Calculated properties

CaLa2Ir [R3m] by optB88-vdW (remark: without LO-TO splitting) => highest zone-center phonon 141 cm-1
Fe2NiSi [Imm2] by SevenNet-0 (machine-learned potential) => highest zone-centre vibration of the computed cell 334.2 cm⁻¹